Calculated properties

| compound | case | functional | remark | electron Schottky barrier height with polarization pointing away from the interface [eV] | conduction-band offset from the electrode Fermi level (P toward the interface) [eV] | depth of the valence-band maximum below the electrode Fermi level (P away from the interface) [eV] | p-type SBH (polarization into the interface) [eV] |
|---|---|---|---|---|---|---|---|
| Re/o-ZrO2/Re stack in short circuit ((001)-oriented Pca2_1 film, (0001)-oriented metal) | 8 cation planes thick, hcp Re strained to fit the film, abrupt single-domain model, polarization counted from cubic fluorite | TASK on r2SCAN+rVV10 geometries | the same calculation in HSE06 missed its lab check; the electrode is strained by up to 6.0% | 1.68 | 2.66 | 3.47 | 2.48 |